Task: estimate the DFT-r2SCAN result for fcc Ca (No. 225) (ε_[111] = +3%, uniaxial).
Answer: basal-plane ρe-ph at room temperature 5.599 μΩ cm, c-axis electron-phonon resistivity at room temperature 6.069 μΩ cm, λ 0.129 and mean free path of electrons at room temperature 23.85 nm
Measurements on unstrained Ca (Fm-3m) find a resistivity of 3.6 μΩ cm (298 K, conductivity) and a resistivity of 3.45 μΩ cm (given as electrical conductivity).

Q: What does PET-MAD-S 1.6+D3(BJ) (machine-learned potential) give for monoclinic C2HgN2Te2 (No. 14) (remark: doubtful: it relaxed to a cell whose proportions differ from the given one's by over 8%)?
A: The bulk modulus B is 14 GPa.

Task: estimate the DFT-r2SCAN result for tetragonal BaCoNiP2 (No. 119).
Answer: calculated bandgap 0.00 eV

Task: estimate the PET-OMat-S+D3(BJ) (machine-learned potential) result for PdO2 (P63mc).
Answer: elastic tensor component C44 13.14 GPa and Poisson's ratio (Hill) 0.261

Q: What does DFT-r2SCAN give for hexagonal Ti4C2GeZn (No. 187)?
A: The crystal density is 5.436 g/cc, the average nearest-neighbour interatomic distance is 2.281 Å, the a-axis lattice constant is 3.066 Å, the c-axis length is 13.26 Å and the average Zn-site bond length (12 nearest neighbors) is 2.958 Å.

Task: estimate the r2SCAN+D3(BJ) result for 3R-NbS2 ([11-20]–[0001] shear strain: +4.5%).
Answer: frequency of the lowest Γ-point optical mode (negative values denote imaginary frequencies) 216.9 cm^-1

Task: estimate the DFT-HSE06 result for monoclinic K2SrPb2Se4 (No. 12).
Answer: average volume per atom 34.3 Å3/atom

Q: What does DFT-HSE06 give for orthorhombic MoW2N6 (No. 21) (external pressure of 1.5 GPa)?
A: The calculated Eg^dir is 1.632 eV.

Q: What does DFT (LDA) give for 3R graphite (C) ([1-100]–[11-20] shear strain: +3.38%)?
A: The strain energy is 13.66 meV/atom and the τ is 15.00 GPa.

Q: What does MACE-MPA-0 (machine-learned potential) give for rhombohedral Sr2Au3Ge (No. 166) (remark: without LO-TO splitting)?
A: The highest optical phonon frequency at Γ is 119 cm^-1.

Q: What does DFT-r2SCAN give for monoclinic LaZrN2I (No. 11) (external pressure of 2 GPa)?
A: The calculated bandgap is 2.19 eV.

Task: estimate the SevenNet-l3i5 (machine-learned potential) result for monoclinic MgPbSn4Se6 (No. 10) ([001]–[010] shear strain: +2.4%).
Answer: strain energy 1.495 meV/atom and τ 0.734 GPa

Task: estimate the DFT-HSE06 result for tetragonal Nb2MoCo (No. 123).
Answer: bulk modulus B 200 GPa

Q: What does DFT-PBEsol give for tetragonal CrNi4 (No. 87) (fixed WNi4 cell)?
A: The frequency of the lowest Γ-point optical mode (negative values denote imaginary frequencies) is 181.8 cm^-1.

Task: estimate the PET-OMAD-S (machine-learned potential) result for TiAu2In (Fm-3m) (remark: without LO-TO splitting).
Answer: highest optical phonon frequency at Γ 150 cm^-1

Task: estimate the DFT-PBEsol result for orthorhombic Hf2P2TeSe (No. 44).
Answer: bulk modulus B 114 GPa